DFT results

When the gas-phase reaction [PbBr2]2 → 2 PbBr2 is calculated with a collision-limit estimate on r2SCAN-D4//PBE0-D3(BJ) (remark: not checked against measurements), the log10 of an upper bound on the high-pressure rate constant in s⁻¹ (200 °C) is 5.7, the log10 of an upper bound on the high-pressure rate constant in s⁻¹ (300 °C) is 8.0 and the log10 of an upper bound on the high-pressure rate constant in s⁻¹ (400 °C) is 9.7.
We ran a collision-limit estimate on ωB97M-V//PBE0-D3(BJ) on the gas-phase reaction TaCl4(NHEt) → TaCl4 + NHEt (remark: not checked against measurements) and found that its log10 of an upper bound on the high-pressure rate constant in s⁻¹ (200 °C) is -16.1, its log10 of an upper bound on the high-pressure rate constant in s⁻¹ (300 °C) is -9.9 and its log10 of an upper bound on the high-pressure rate constant in s⁻¹ (400 °C) is -5.6.
We ran a collision-limit estimate on r2SCAN-D4//PBE0-D3(BJ) on the gas-phase reaction TiCl3(OEt) → TiCl2(OEt) + Cl (remark: not checked against measurements) and found that its log10 of an upper bound on the high-pressure rate constant in s⁻¹ (200 °C) is -28.8, its log10 of an upper bound on the high-pressure rate constant in s⁻¹ (300 °C) is -20.7 and its log10 of an upper bound on the high-pressure rate constant in s⁻¹ (400 °C) is -15.1.
When the gas-phase reaction Se(NEtMe)2 → Se(NEtMe) + NEtMe is calculated with a collision-limit estimate on PBE0-D3(BJ) (remark: not checked against measurements), the log10 of an upper bound on the high-pressure rate constant in s⁻¹ (200 °C) is 2.5, the log10 of an upper bound on the high-pressure rate constant in s⁻¹ (300 °C) is 5.6 and the log10 of an upper bound on the high-pressure rate constant in s⁻¹ (400 °C) is 7.8.
When the gas-phase reaction Ga(NHMe)3 → Ga(NHMe)2 + NHMe is calculated with a collision-limit estimate on ωB97M-V//PBE0-D3(BJ) (remark: not checked against measurements), the log10 of an upper bound on the high-pressure rate constant in s⁻¹ (200 °C) is -18.2, the log10 of an upper bound on the high-pressure rate constant in s⁻¹ (300 °C) is -11.6 and the log10 of an upper bound on the high-pressure rate constant in s⁻¹ (400 °C) is -7.0.
When the gas-phase reaction Co(CO)2(NO)(PH3) → Co(CO)2(NO) + PH3 is calculated with a collision-limit estimate on ωB97M-V//PBE0-D3(BJ) (remark: not checked against measurements; the functionals disagree widely; spin-contaminated), the log10 of an upper bound on the high-pressure rate constant in s⁻¹ (200 °C) is 6.6, the log10 of an upper bound on the high-pressure rate constant in s⁻¹ (300 °C) is 8.6 and the log10 of an upper bound on the high-pressure rate constant in s⁻¹ (400 °C) is 10.0.
We ran a collision-limit estimate on ωB97M(2)//PBE0-D3(BJ) on the gas-phase reaction HfCl(OH)3 → HfCl(OH)2 + OH (remark: not checked against measurements) and found that its log10 of an upper bound on the high-pressure rate constant in s⁻¹ (200 °C) is -42.3, its log10 of an upper bound on the high-pressure rate constant in s⁻¹ (300 °C) is -31.9 and its log10 of an upper bound on the high-pressure rate constant in s⁻¹ (400 °C) is -24.7.
We ran a collision-limit estimate on ωB97M-V//PBE0-D3(BJ) on the gas-phase reaction CoCl2(NH2Me) → CoCl2 + MeNH2 (remark: not checked against measurements) and found that its log10 of an upper bound on the high-pressure rate constant in s⁻¹ (200 °C) is 4.1, its log10 of an upper bound on the high-pressure rate constant in s⁻¹ (300 °C) is 6.3 and its log10 of an upper bound on the high-pressure rate constant in s⁻¹ (400 °C) is 7.8.
When the gas-phase reaction IrCp(CO)(CNMe) → IrCp(CNMe) + CO (CNMe: methyl isocyanide) is calculated with a collision-limit estimate on ωB97M(2)//PBE0-D3(BJ) (remark: not checked against measurements; a ground state's spin is unsure), the log10 of an upper bound on the high-pressure rate constant in s⁻¹ (200 °C) is -13.9, the log10 of an upper bound on the high-pressure rate constant in s⁻¹ (300 °C) is -8.2 and the log10 of an upper bound on the high-pressure rate constant in s⁻¹ (400 °C) is -4.1.
When the gas-phase reaction BH3(CO) → BH3 + CO is calculated with a collision-limit estimate on r2SCAN-D4//PBE0-D3(BJ) (remark: not checked against measurements), the log10 of an upper bound on the high-pressure rate constant in s⁻¹ (200 °C) is 0.5, the log10 of an upper bound on the high-pressure rate constant in s⁻¹ (300 °C) is 3.4 and the log10 of an upper bound on the high-pressure rate constant in s⁻¹ (400 °C) is 5.4.
When the gas-phase reaction InCl2(OH) → InCl2 + OH is calculated with a collision-limit estimate on ωB97M(2)//PBE0-D3(BJ) (remark: not checked against measurements), the log10 of an upper bound on the high-pressure rate constant in s⁻¹ (200 °C) is -20.8, the log10 of an upper bound on the high-pressure rate constant in s⁻¹ (300 °C) is -14.1 and the log10 of an upper bound on the high-pressure rate constant in s⁻¹ (400 °C) is -9.4.
When the gas-phase reaction LaCl2 → LaCl + Cl is calculated with a collision-limit estimate on r2SCAN-D4//PBE0-D3(BJ) (remark: not checked against measurements; a ground state's spin is unsure), the log10 of an upper bound on the high-pressure rate constant in s⁻¹ (200 °C) is -41.0, the log10 of an upper bound on the high-pressure rate constant in s⁻¹ (300 °C) is -31.2 and the log10 of an upper bound on the high-pressure rate constant in s⁻¹ (400 °C) is -24.2.
We ran a collision-limit estimate on r2SCAN-D4//PBE0-D3(BJ) on the gas-phase reaction OsO2 → OsO + O (remark: not checked against measurements; spin-orbit coupling is treated only roughly; a ground state's spin is unsure) and found that its log10 of an upper bound on the high-pressure rate constant in s⁻¹ (200 °C) is -54.7, its log10 of an upper bound on the high-pressure rate constant in s⁻¹ (300 °C) is -42.3 and its log10 of an upper bound on the high-pressure rate constant in s⁻¹ (400 °C) is -33.6.
When the gas-phase reaction SeMeF → SeMe + F is calculated with a collision-limit estimate on r2SCAN-D4//PBE0-D3(BJ) (remark: not checked against measurements), the log10 of an upper bound on the high-pressure rate constant in s⁻¹ (200 °C) is -20.7, the log10 of an upper bound on the high-pressure rate constant in s⁻¹ (300 °C) is -14.3 and the log10 of an upper bound on the high-pressure rate constant in s⁻¹ (400 °C) is -9.8.
When the gas-phase reaction WCl(NH2)5 → WCl(NH2)4 + NH2 is calculated with a collision-limit estimate on PBE0-D3(BJ) (remark: not checked against measurements), the log10 of an upper bound on the high-pressure rate constant in s⁻¹ (200 °C) is -1.7, the log10 of an upper bound on the high-pressure rate constant in s⁻¹ (300 °C) is 2.0 and the log10 of an upper bound on the high-pressure rate constant in s⁻¹ (400 °C) is 4.6.
We ran a collision-limit estimate on r2SCAN-D4//PBE0-D3(BJ) on the gas-phase reaction VO(OiPr)3 → VO(OiPr)2 + OiPr (remark: not checked against measurements) and found that its log10 of an upper bound on the high-pressure rate constant in s⁻¹ (200 °C) is -19.6, its log10 of an upper bound on the high-pressure rate constant in s⁻¹ (300 °C) is -12.3 and its log10 of an upper bound on the high-pressure rate constant in s⁻¹ (400 °C) is -7.1.